First-principles data

## Ti adatom (on Se face) on free-standing Janus 2H-WSSe monolayer
r2SCAN+rVV10 results
remark: the same atoms are lower as another defect; not checked against measurements
ΔHf for q = 0 with hcp Ti as the reservoir: 3.41 eV

## free-standing (100) slab of monoclinic (P21/c) Hf0.5Zr0.5O2 with 6 cation layers, cations ordered in alternating Hf and Zr planes, 2 HCl per surface, in-plane cell area 27 Å²
r2SCAN+rVV10 results
remark: not checked against measurements
surface stress fxx (x along the 5.21 Å cell edge, tensile > 0): -2.76 N/m
surface stress perpendicular to the 5.21 Å cell edge (tensile positive): 0.70 N/m
surface shear stress magnitude along the 5.21 Å cell vector: 0.01 N/m

## reaction [Ru(H2O)6]²⁺ + C3H4N2 ⇌ [Ru(C3H4N2)(H2O)5]²⁺ + H2O in aqueous solution, ligand, in any protonation state: imidazole
ωB97M-V/SMD//B3LYP-D4 with 12 explicit outer waters results
remark: this method missed its lab check; the method's mean absolute error on like measurements is 1.8 log units; a structure keeps a stray imaginary mode
common logarithm of the equilibrium binding constant at 25 °C: 9.8
standard Gibbs free energy of reaction at 25 °C: -55.7 kJ mol⁻¹

## YNiAl4 [Cmcm, #63], r2SCAN cell and atomic positions, with b > c > a
LAK + Boltzmann transport with a constant mean free path results
remark: not checked against measurements
transverse orbital magnetoresistance Δρ/ρ at Bλ = 100 T nm (averaged over three axes): 1.9 %
transverse orbital magnetoresistance Δρ/ρ at Bλ = 1000 T nm (averaged over three axes): 46 %
orbital contribution to the longitudinal magnetoresistance at Bλ = 100 T nm, averaged over x, y and z: 1.2 %
orbital contribution to the longitudinal magnetoresistance at Bλ = 1000 T nm, averaged over x, y and z: 19 %

## bare Si0.5Ge0.5(100), with buckled dimers (p(2×2)), C atom (in C2H5; bonded to 2 H and C, and to Si of the surface) of reacted AlEt3 (split into C4H10Al (on Ge) and C2H5 (on Si)), coverage 0.82 per nm²
PBEsol ΔSCF on r2SCAN+rVV10 geometries results
remark: not checked against measurements; one random arrangement of the alloy; other products may be lower
C 1s core-level shift vs. C bonded to 2 H, C and Al in gas-phase Al(C2H5)3: -0.63 eV

## NH2/NH-terminated amorphous Si3N4 (4.3 NH2/nm², 4.3 NH/nm²), reaction N-H* + Hf(MeCp)2Me(OMe) → N-Hf(MeCp)2(OMe)* + CH4 (Hf(MeCp)2Me(OMe) = methoxo(methyl)bis(methylcyclopentadienyl)hafnium) at a full inhibitor layer of acetic acid (bound by AcOH + NH2* → C2H3O2* + NH3; 4.3 per nm²), 1.16 nm² slab cell, gas phase at 10 Pa
transition-state theory on ωB97M-V//r2SCAN+rVV10 results
remark: not checked against measurements; a spectator ligand has slipped on or left its metal; its edge-sharing tetrahedra may be unusually reactive; one patch of a glass that a learned potential made; the slab has a lower form; with estimated vibrations
log10 of the net rate per site in s⁻¹ at 150 °C, ignoring competing reactions: -25.9
log10 of the net rate per site in s⁻¹ at 250 °C, ignoring competing reactions: -21.9
log10 of the net rate per site in s⁻¹ at 350 °C, ignoring competing reactions: -19.1

## AlN(0001) with 3/4 ML NH2 and 1/4 ML NH3 on the top-layer Al atoms, reaction N-H* + HfCp(OMe)3 → N-Hf(OMe)3* + CpH (HfCp(OMe)3 = (cyclopentadienyl)trimethoxohafnium), 1.00 nm² slab cell, gas phase at 10 Pa
transition-state theory on HSE06-D3(BJ)//r2SCAN+rVV10 results
remark: r2SCAN+rVV10 missed its lab check on sticking probabilities; a lower path may exist; the polar slab has an unscreened field; with estimated vibrations
lg(k/s⁻¹) for the reaction starting from the adsorbed state, 250 °C: -5.8

## the reaction CH3C(O)2CHC(CH3)O* → acac* + O* on Ru(10-11), acac: acetylacetonate
optB88-vdW//rev-vdW-DF2 results
remark: not checked against measurements
energy of reaction with all species adsorbed separately: -0.92 eV